Calculations on HgCd2SSe2 (space group Cm) with TASK yield a hole effective mass (harmonic mean over directions) of 0.295 mₑ.

Calculations on CoCrMn14 (space group P4/mmm) with MACE-MPA-0 (machine-learned potential) yield an average volume per atom of 11.3 Å3/atom.

With optB88-vdW, we obtain for Al5Rh2Ti (space group Cm) (lattice parameters set to TiNi2Al5 values) a mean density of states in a window of roughly ±0.2 eV centred on E_F of 0.531 states/eV per atom.

With r²SCAN-L, we obtain for PtSe6Ti2 (space group C2/m) (pressurized to 6 GPa) a theoretical energy band gap of 0.00 eV.

Calculations on NiPd2Si4 (space group C2/m) (-1.6% uniaxial strain parallel to [100]) with r2SCAN yield an a of 6.327 Å, a unit-cell parameter b of 3.747 Å, a lattice parameter c of 8.961 Å, a mass density of 6.184 g/cm3, a nearest-neighbor distance averaged over all atoms of 2.390 Å and a shortest Si nearest-neighbour distance of 2.322 Å.

Calculations on In4SnSe8 (space group R3m) with r2SCAN yield an average volume per atom of 27.4 Å3/atom.

With DD-r²SCANH, we obtain for ScGaF6 (space group R-3) a theoretical energy band gap of 12.73 eV.

Calculations on SSb2Te2 (space group R-3m) with GAM (remark: doubtful: the gap is so narrow that the bands may be inverted) yield a hole effective mass (harmonic mean over directions) of 0.118 mₑ.

With r2SCAN, we obtain for Au4Rh (space group Immm) an average volume per atom of 16.7 Å3/atom.

With r2SCAN, we obtain for Ag2Ga2Y (space group I4/mmm) (pressurized to 5 GPa) a mean density of states in a window of roughly ±0.2 eV centred on E_F of 0.467 states/eV per atom.

Calculations on scheelite strontium tungstate (space group I41/a) (+1.5% uniaxial strain parallel to [110]) with r2SCAN (remark: doubtful) yield a hole effective mass (harmonic mean over directions) of 2.475 mₑ.

Calculations on Ca3Al3Si2NbO14 (space group P321) with LDA (remark: doubtful: it includes the strain energy of another functional's geometry) yield an E_f of -3.32 eV/atom.

With HSE06, we obtain for MgCdBe2Te4 (space group P3m1) an E_f of -0.55 eV/atom.

Calculations on Ca4SbSe2Cl (space group I4/mmm) (on the lattice of Ca4AsSe2Cl) with SCAN+rVV10 yield a theoretical energy band gap of 1.32 eV.

With LDA, we obtain for IrNb2O8Ru (space group Imm2) an E_f of -2.33 eV/atom.

With PBEsol, we obtain for Al2CoCuRh2Ti2 (space group P-4m2) a lowest zone-center optical phonon frequency (negative if imaginary) of 115.1 cm-1.

With r2SCAN, we obtain for CdSSeSn (space group Pmm2) (remark: doubtful: it includes the strain energy of another functional's geometry) an E_f of -0.43 eV/atom.

With PBEsol, we obtain for MoMn3Pd12 (space group P4/mmm) (at 3 GPa) an a of 3.846 Å, a lattice parameter c of 15.38 Å, a mass density of 11.23 g/cm3, a nearest-neighbor distance averaged over all atoms of 2.697 Å, a shortest Mo nearest-neighbour distance of 2.701 Å and a maximum first-shell bond length around molybdenum of 2.719 Å.

With TPSS, we obtain for NbVB6 (space group Cm) a theoretical energy band gap of 0.00 eV.

With GFN1-xTB (tight binding), we obtain for Si2GeSn (space group Pmm2) (+1.5% biaxial strain in the (001) plane) an average volume per atom of 24.9 Å3/atom.

Calculations on As3I2NaO4 (space group Amm2) (pressurized to 8 GPa) with M06 yield a theoretical energy band gap of 2.21 eV.

Calculations on CoPt2Ni8 (space group C2/m) (+1% biaxial strain in the (010) plane) with HISS yield a theoretical energy band gap of 0.00 eV.

Calculations on CoSiZr (space group Pnma) (+1.2% biaxial strain parallel to (010)) with r2SCAN yield an a of 6.531 Å, a unit-cell parameter b of 3.808 Å, a lattice parameter c of 7.161 Å, a mass density of 6.648 g/cm3, a nearest-neighbor distance averaged over all atoms of 2.453 Å and a shortest Si nearest-neighbour distance of 2.320 Å.

With optPBE-vdW, we obtain for BiHfSc (space group I4/mmm) an E_f of -0.38 eV/atom.

With WC, we obtain for Ga2Mo3 (space group P4/mbm) a mean density of states in a window of roughly ±0.2 eV centred on E_F of 0.760 states/eV per atom.

Calculations on C2H2N6O4 (space group P21/c) (pressurized to 4 GPa) with HSE06+D3(BJ) (remark: doubtful) yield a hole effective mass (harmonic mean over directions) of 4.916 mₑ.

With v2-sregTM, we obtain for Ni4AuSn (space group C2/m) (on the lattice of Ni4CuSn) (remark: doubtful: the average over energy may be far from the value at the Fermi level itself, and can even change the other way) a mean density of states in a window of roughly ±0.2 eV centred on E_F of 0.805 states/eV per atom.

Calculations on CaFeP2Rh (space group F222) (F222 ordered phase) with r2SCAN yield a mass density of 5.779 g/cm3, a nearest-neighbor distance averaged over all atoms of 2.388 Å, an a of 5.521 Å, a unit-cell parameter b of 9.860 Å and a lattice parameter c of 16.52 Å.

Calculations on Ge4SeTe3 (space group Cm) (-2.4% biaxial strain in the (001) plane) with HSE06 yield an a of 7.417 Å, a unit-cell parameter b of 4.021 Å, a lattice parameter c of 14.19 Å, a mass density of 6.059 g/cm3, a nearest-neighbor distance averaged over all atoms of 2.722 Å and a shortest Se nearest-neighbour distance of 2.619 Å.

Calculations on AgAlSr2 (space group P21/m) with r2SCAN yield an E_f of -0.23 eV/atom.

Calculations on Al10Cu2Ir3Pt (space group Amm2) with PET-MAD-S 1.6 (machine-learned potential) (remark: without LO-TO splitting) yield an ω_max(Γ) of 395 cm-1.

Calculations on K2SCl4I2 (space group I4/mmm) with LDA yield a theoretical direct band gap of 1.135 eV.